Calculated properties

We ran r²SCAN on MgLiOF [P4/nmm, #129] and found that its modulus of elasticity in shear is 92 GPa and its modulus of elasticity is 219 GPa.
When Sn3O2F2 [C2/c, #15] is calculated with r2SCAN+rVV10, the modulus of elasticity in shear is 19 GPa and the modulus of elasticity is 47 GPa.
When SnCu2Cs2Se2S2 [C2/m, #12] is calculated with r2SCAN+rVV10, the modulus of elasticity in shear is 17 GPa and the modulus of elasticity is 44 GPa.
We ran r²SCAN on Zr3Sc8Na3S16 [R3m, #160] and found that its modulus of elasticity in shear is 41 GPa and its modulus of elasticity is 102 GPa.
When Bi6InMg8 [R-3, #148] is calculated with r2SCAN+rVV10, the modulus of elasticity in shear is 16 GPa and the modulus of elasticity is 43 GPa.
When TlAuS2 [P4/mbm] is calculated with r²SCAN, the modulus of elasticity in shear is 12 GPa and the modulus of elasticity is 33 GPa.
When AlBeZnPN4 [P2_1/c, #14] is calculated with r²SCAN, the modulus of elasticity in shear is 127 GPa and the modulus of elasticity is 317 GPa.
We ran r²SCAN on HfCrCuS4 [Imma, #74] and found that its modulus of elasticity in shear is 42 GPa and its modulus of elasticity is 110 GPa.